The point defect Bi_Hf in monoclinic hafnium oxide (P2_1/c) (0 charge state, S = 1/2, symmetry close to C1) was studied in PBEsol on HSE06 geometries (remark: this charge is never the stable one), where its net spin on all the Bi atoms equals 0.21 electrons, its net spin on all the Hf atoms equals 0.03 electrons and its net spin on all the O atoms equals 0.76 electrons.

non-crystalline Ru50Ta50 (quenched from the melt) was studied in PBEsol (remark: a learned potential made the glass), where its density equals 14.8 g/cm³.